formula  space group  system  theory  remark  result
F-bearing amorphous Al2O3, rearranged  -  one impact of a neutral 15 eV Ar atom, incident along the normal, aimed at a point 0.1 Å from the middle of the widest gap between the top atoms, on a line that passes 0.39 Å from Al 1.4 Å below the top and 1.55 Å from O 0.9 Å below the top, slab at 0 K  r2SCAN molecular dynamics  one trajectory, not a mean; a learned potential made the glass  maximum depth d_max of Ar below the topmost host atom (negative above it) 0.00 Å; distance of closest approach between the projectile and any Al atom 1.63 Å; distance of closest approach between the projectile and any F atom 2.38 Å; distance of closest approach between the projectile and any O atom 2.07 Å; maximum Al recoil energy in the slab 3.76 eV; maximum O recoil energy in the slab 3.90 eV
AlH(CH3)* → Al(CH3)* + H* on θ-CuAl2(101) (Al/Cu-terminated)  -  -  harmonic transition-state theory on optB88-vdW//rev-vdW-DF2  the same calculation in rev-vdW-DF2 missed its lab check on barriers  log10 of the forward rate constant in s⁻¹ at 200 °C 9.5; log10 of the forward rate constant in s⁻¹ at 300 °C 10.1; log10 of the forward rate constant in s⁻¹ at 400 °C 10.6; base-10 logarithm of the per-site reverse rate constant in s⁻¹ at 300 °C and unit coverages 9.4
the gas-phase reaction Mo(MeCp)(CO)(NO) + C6H5OH → MoH(OC6H5)(MeCp)(CO)(NO)  -  second reactant: a molecular model of a phenolic hydroxyl; surface modeled: an oxidised carbon mask, or a resist  transition-state theory with Eckart tunneling on r2SCAN-D4//ωB97X-D3(BJ)  not checked against measurements; overstated, as the saddle lies below the reactants  log10 of the bimolecular rate constant in cm³/(molecule·s) at 100 °C (high-pressure limit) -10.6; log10 of the bimolecular rate constant in cm³/(molecule·s) at 200 °C (high-pressure limit) -11.8; log10 of the bimolecular rate constant in cm³/(molecule·s) at 300 °C (high-pressure limit) -12.5; log10 of the bimolecular rate constant in cm³/(molecule·s) at 400 °C (high-pressure limit) -13.0
the reaction Ru(C6H6)(chd)* → Ru(chd)* + C6H6* on Al-terminated RuAl(100) precovered with 1.2 chd per nm²  -  1.61 nm² cell, chd: 1,3-cyclohexadiene  harmonic transition-state theory on RPBE//rev-vdW-DF2  DFT didn't follow the whole path; may be too fast, as any rise to the separated fragments isn't counted  log10 of the reactive sticking probability at 300 °C, assuming no blocking by the layer -27.8
m-HfO2(001) on a-SiO2  -  O atom (bonded to 4 Hf at 2.08 to 2.27 Å; 2.6 Å from the defect's centre; 2.5 Å into the monoclinic HfO2 from the interface) at an O vacancy (charge +2; 3.4 Å into the monoclinic HfO2 from the interface) in a stack  HSE06 hybrid DFT  one small model of the interface; atoms move off their sites; the defect has rebonded away from its first site  IAO atomic charge of oxygen in the electronic ground state -0.78 e
α-cristobalite SiO2(101) with 4.9 single silanols per nm²  -  band of the antisymmetric deformation of CH3 bonded to Si (6 modes per cell) at the reacting site after the step O-H* + SiMe3(NMe2) → O-SiMe3* + HNMe2, 1.6 nm² cell  DFT (PBEsol)  such values missed their lab check in r2SCAN+rVV10; the product may have lower forms  intensity-weighted band center in the harmonic approximation 1390 cm^-1
wurtzite GaN  -  Li_{i} defect, charge +1, C3v symmetry, local vibrational mode: the highest of 2, 2-fold degenerate, in a phonon gap  r2SCAN meta-GGA  -  modal KE fraction (nearby N, 3rd highest value of 3) 0.03
SiHCl3* dissociation into SiCl3* and H* on Si-terminated NiSi2(111) with 8.7 preadsorbed Cl atoms per nm²  -  1.15 nm² cell  r2SCAN+rVV10//rev-vdW-DF2  the same calculation in rev-vdW-DF2 missed its lab check on clean surfaces' barriers; the barrier may be too high, as the path starts above the reactants' lowest state; the surface itself rearranges; the layer rearranges into a higher form than its reference, and a lower one may exist; it binds differently on the clean surface  transition-state destabilisation relative to the clean surface, both energies referenced to the gas (positive = less stable) 2.32 eV
the gas-phase reaction RuH2(PF3)4 → RuH2(PF3)3 + PF3  -  -  a collision-limit estimate on ωB97M-V//PBE0-D3(BJ)  not checked against measurements  upper bound on log10(k∞/s⁻¹) at 200 °C -0.8; upper bound on log10(k∞/s⁻¹) at 300 °C 2.8; upper bound on log10(k∞/s⁻¹) at 400 °C 5.2
amorphous In-Ga-Zn oxide (In:Ga:Zn = 1:2:1)  -  In atom (bonded to 6 O; 3.96 Å from the defect) at interstitial H (charge -1; as H on metal; nearest metals Ga at 1.6 Å, Ga at 1.8 Å, Ga at 2.8 Å, In at 3.0 Å and Ga at 3.2 Å)  LAK on r2SCAN geometries  such values missed their lab check, which had only other elements; a learned potential made the glass; usually not the lowest form at this charge  ¹¹⁵In NQCC (C_Q) -180 MHz
single interstitial W atom in a-Al3O3N  -  charge +3, Fermi level at mid-gap, mean over cells' lowest sites  PBEsol on r2SCAN geometries  not checked against measurements; a learned potential made the glass  solution energy referenced to bulk W 3.84 eV; incorporation energy relative to an isolated W atom -5.31 eV
bare m-ZrO2(-111) surface  -  ordered monolayer of the carboxylic acid C12H24O2 (R-COOH → RCOO* + H*, R = undecyl, H* on a surface anion), 2.25 molecules per nm², 1 per cell  optB88-vdW on rev-vdW-DF2 geometries  not checked against measurements  ΔE_rxn per molecule (vs uncoated surface + gas, negative if favourable) -3.52 eV
the aqueous cleavage of the Si-N bond of Si(NHSiH3)2F-NHSiH3 (a cluster model of silicon nitride) by water (helped by H2SO4)  -  3 further explicit waters, etchant at 1 mol/L, its parts already together, an alternative to the lowest path found, associative path  r2SCAN-D4/SMD//B3LYP-D4  this method missed its lab check; rough, as a constrained structure stands in for a saddle; ωB97M-V's Si-N barriers are far below those from measured etch rates  activation free energy at 25 °C (largest rise from the reactants or any earlier minimum) 36.0 kJ/mol
RuF5* on H-precovered Ru(0001), 11.8 H nm⁻²  -  1.02 nm² cell  rev-vdW-DF2  this method missed its lab check on clean surfaces  energy of adsorption (negative = exothermic) -3.11 eV; E_ads − E_ads(clean surface), positive if weaker 1.32 eV
HCl adsorbed on the mixed aluminum/cobalt-terminated (110) face of CoAl already covered with 7.7 chlorine atoms per square nanometer  -  0.91 nm² cell  r2SCAN+rVV10//rev-vdW-DF2  the same calculation in rev-vdW-DF2 missed its lab check on clean surfaces; the slab's lower magnetic state isn't used  energy of adsorption (negative = exothermic) -0.23 eV; E_ads − E_ads(clean surface), positive if weaker 0.03 eV
interstitial hydrogen in amorphous indium gallium zinc oxide (In:Ga:Zn = 3:1:2)  -  -  DD-PBE0 + transition-state theory with r2SCAN prefactors  a learned potential made the glass; the activation energy is too high, to judge by measurements  standard deviation over samples of Ea for defect diffusion, charge state +1, T from 100 to 400 °C 0.18 eV
Co at the coincidence interface of Rh(111) with Ti(0001)  -  one solute atom per 1.00 nm², matched at 16:13 surface cells, rotated by 13.9°, Ti strained by 1.6% and 1.6%  r2SCAN meta-GGA  not checked against measurements; an idealized interface, with no sites tried inside the Ti; a lower structure may exist  E_seg at the most favorable segregation site, relative to a substitutional site in bulk Rh (negative if bound) -0.03 eV
amorphous mixed oxide of indium, gallium and zinc in the atomic proportions 3:2:1  -  O atom (bonded to 2 In and 2 Ga; 2.75 Å from the defect) at an O vacancy (charge 0; the missing O was bonded to 1 In and 2 Ga; nearest metals Ga at 1.5 Å, In at 1.9 Å, Ga at 2.2 Å, Ga at 3.4 Å and Ga at 3.5 Å)  LAK on r2SCAN geometries  such values missed their lab check; a learned potential made the glass  electric quadrupole coupling constant C_Q of the O-17 nucleus 3.16 MHz
Mo(110)-(2×1)-O with O in threefold hollows at half-monolayer coverage  -  band of the rock of CH3 bonded to N (the highest in wavenumber of 4 such; one mode per cell) at the reacting site after the step SiMe3(NMe2) → SiMe3* + NMe2*, 1.1 nm² cell  rev-vdW-DF2  not checked against measurements; the product may have lower forms  IR intensity per cell with the field normal to the surface 1.8 km/mol
GaAs  #216  B on Ga's site at the Ga core of the Lomer edge dislocation, Burgers vector 1/2⟨110⟩, line along ⟨110⟩, glide plane (001), core structure: 5/7 ring, one defect per 16.0 Å of line  HSE06 on r2SCAN geometries  the same calculation in r2SCAN missed its lab check in Si; the crystal between the cell's cores is strongly sheared  defect–dislocation binding energy for q = 0, positive for attraction 1.13 eV
Gd in place of Hf at the head-to-tail 90° domain wall on (011) in polar orthorhombic (Pca21) Hf0.5Zr0.5O2  -  a twin that exchanges b and c, by the operation (a,c,b), cations ordered in planes that alternate along a, charge -1, defect at (0, 0, 0) of the non-polar parent's cell, one defect per 75 Å² of wall  PBEsol on r2SCAN+rVV10 geometries  not checked against measurements; the periodic cell distorts the wall's potential step; uncorrected for its images' field, which can attract the wall  magnitude of ΔE between the domains on either side of the wall 0.001 eV
glassy InGaZnO4  -  O atom (bonded to 1 In, 1 Ga and 1 Zn; 2.52 Å from the defect) at an O vacancy holding one H (charge -1; as H on metal; the missing O was bonded to 2 Ga and 1 Zn; nearest metals Ga at 1.4 Å, Zn at 1.9 Å, Ga at 2.3 Å, Ga at 3.0 Å and Zn at 3.4 Å)  HSE06 on r2SCAN geometries  such values missed their lab check; a learned potential made the glass; it may ionize in a larger cell; metals trap two of the electrons, and in HSE06 such forms are almost never as stable as charge +1  electric quadrupole coupling constant C_Q of the O-17 nucleus 4.76 MHz
amorphous ternary oxide containing gallium and zinc in a mole ratio of 1 to 1  -  O atom (bonded to 2 Ga and 1 Zn; 3.44 Å from the defect) at an O vacancy with one H 3.9 Å away (charge -1; as H on metal; the missing O was bonded to 3 Ga; the metals nearest to the vacant site are Ga at 1.3 Å, Ga at 1.5 Å, Zn at 1.8 Å, Zn at 3.2 Å and Zn at 3.3 Å)  r2SCAN meta-GGA  not checked against measurements; a learned potential made the glass; metals trap two of the electrons; without the cell's charged background, about 0.2 eV higher per unit of positive charge; with the core hole its sign may differ  initial-state O 1s core-level binding energy shift relative to the O average in the defect-free film -0.34 eV; initial-state oxygen 1s core-electron binding energy minus that of the same atom without the defect -0.03 eV
gas-phase dissociative ionization e⁻ + La(NH2)(NEtMe)2 → La(NH2)(NEtMe)⁺ + NEtMe + 2 e⁻  -  -  r2SCAN-D4//ωB97X-D3(BJ)  not checked against measurements  reaction threshold energy from thermochemistry at 0 K 7.85 eV
planar-constrained hexagonal h-Al0.75Sc0.25N doped with Si on 6.25% of cation sites and charge-balanced by 2.08% cation vacancies  -  clamped to the wurtzite phase's (0001) plane at -2% biaxial strain, one quasi-random Al32Sc12Si3N48 cell  r2SCAN+rVV10  -  average Bader charge per Al atom 2.52 e; average Bader charge per Sc atom 1.85 e; average Bader charge per Si atom 3.16 e; average Bader charge per N atom -2.34 e
gaseous NbCl5(NCMe)⁺  -  doublet, cation of: (acetonitrile)pentachloroniobium  ωB97X-D3(BJ)  -  Hirshfeld partial charge on niobium 0.76 e; lowest Hirshfeld partial charge on any Cl atom -0.04 e; maximum Hirshfeld partial charge among the Cl atoms 0.03 e; Hirshfeld fragment charge, MeCN 0.29 e; integrated spin density on the Nb atom (Hirshfeld partitioning) 0.00; lowest Hirshfeld spin population (Nα − Nβ) on one Cl atom 0.00
near-surface N diffusion into the Si-terminated (112) slab of tetragonal WSi2  -  the most weakly bound atom of an adsorbed layer of 9.7 N atoms/nm² (8 per cell), with the others left on the surface, from its most stable site on the surface to that up to 2.15 Å deep  rev-vdW-DF2  not checked against measurements; the layer reconstructs the surface, and other reconstructions may be lower; metastable, as a structure with one of the layer's atoms under the surface lies lower; the highest saddle may be that of a move along the surface  overall energy barrier without zero-point correction 1.38 eV; change in the energy barrier on including zero-point energy -0.05 eV; pre-exp. factor (300 °C) 1.1e+13 s⁻¹
polar orthorhombic (Pca21) Hf0.5Zr0.5O2 with Mg on 6.25% of the cation sites and Nb on 12.5% of the cation sites  -  stress-free, one quasi-random Hf13Zr13Nb4Mg2O64 cell  HSE06 hybrid DFT  not checked against measurements  a 5.251 Å; lattice constant b 5.013 Å; unit-cell parameter c 5.053 Å
amorphous ternary oxide containing indium and zinc in a mole ratio of 1 to 2  -  O atom (bonded to 4 Zn; 1.80 Å from the defect) at interstitial H (charge -1; as a hydroxyl; nearest metals Zn at 2.2 Å, Zn at 2.2 Å, Zn at 2.6 Å, In at 2.7 Å and In at 2.9 Å)  HSE06 on r2SCAN geometries  such values missed their lab check; a learned potential made the glass; it may ionize in a larger cell; metals trap two of the electrons, and in HSE06 such forms are almost never as stable as charge +1; the sign means little, as η is near 1  electric quadrupole coupling constant C_Q of the O-17 nucleus -3.12 MHz
amorphous In-Ga oxide (In:Ga = 2:1)  -  O atom (bonded to 2 In and 2 Ga; 3.41 Å from the defect) at an O vacancy holding one H (charge +1; as H on metal; the missing O was bonded to 2 In and 2 Ga; nearest metals In at 1.9 Å, Ga at 2.0 Å, In at 2.1 Å, Ga at 2.9 Å and Ga at 3.6 Å)  LAK on r2SCAN geometries  such values missed their lab check; a learned potential made the glass; includes a lasting rearrangement of the glass  electric quadrupole coupling constant C_Q of the O-17 nucleus -2.96 MHz
Rh  #225  F-O pair (F off-centre on a vacant Rh site and interstitial O), 108-site supercell, 3.93 Å apart, sharing 1 host neighbour, F beside 1 Rh, O beside 4 Rh  r2SCAN meta-GGA  -  excess relaxation volume of the pair over the two separated defects combined -1.6 Å3; largest displacement among the host lattice atoms 0.60 Å; Bader charge on F -0.69 e; minimum F-Rh distance 2.08 Å; off-center displacement of F 0.24 Å; Bader charge on O -0.86 e
Si substituting for Cu at the metastable form of the coincidence interface of Al-terminated θ-CuAl2(001) with N-terminated WC-type TaN(0001)  -  one solute atom per 1.08 nm², matched at 3:15 surface cells, rotated by 15°, TaN strained by 0.1% and -3.7%  r2SCAN meta-GGA  not checked against measurements; an idealized interface, with no sites tried inside the TaN; the clean interface may be only metastable; a lower structure may exist; the fracture surfaces are metastable; a lower, rearranged form isn't counted; may depend strongly on the coverage; the conductor would break within itself first  E_seg,FS (substitutional site in bulk CuAl2, solute on the CuAl2 fracture surface, negative if favourable) 0.20 eV